First-principles data

Compound	Symmetry	Case	Theory	Remark	Result
alpha-quartz GeO2	P3121	B on Ge's site	r²SCAN with HSE06 band edges + a polaron self-interaction correction	this method missed its lab check on levels	ZPL energy for electron capture by the 0 charge state 2.96 eV; relaxation energy for electron capture in charge state 0 1.14 eV; mean energy of the phonons coupled to electron capture by a center of charge 0 85 meV; lower-bound Huang-Rhys factor for capture of an electron by the defect with charge 0 13.3; classical electron capture barrier for charge state 0 0.73 eV; emission FWHM at 300 K for electron capture in charge state 0 0.76 eV
GeSi3	P-4m2	Re on Ge's site, an ordered alloy	DD-RSH-CAM	this method missed its lab check on levels	ZPL energy for electron capture by the 0 charge state 0.58 eV; relaxation energy for electron capture in charge state 0 0.05 eV; Eem (radiative e⁻ capture, initial charge 0) 0.53 eV; emission FWHM at 300 K for electron capture in charge state 0 0.12 eV